Crystal & Case & Theory & Remark & A$_{iso}$(⁶⁹Ga) [MHz] & ⁶⁹Ga anisotropic hyperfine parameter b (A∥ = a + 2b) [MHz] \\
\hline
α-gallium nitride & defect pair of an indium atom occupying a gallium lattice site and a calcium atom occupying a gallium lattice site, charge +1, spin 1, about Cs symmetry, nucleus: Ga with 4 N at 1.93 to 1.96 Å, 1.96 Å from the atom with the most spin, mean of 2 alike & r2SCAN on HSE06 geometries & the isotropic part lacks core polarization; in a test radical the isotropic part was over 25% off the all-electron value & -44.8 & 1.27 \\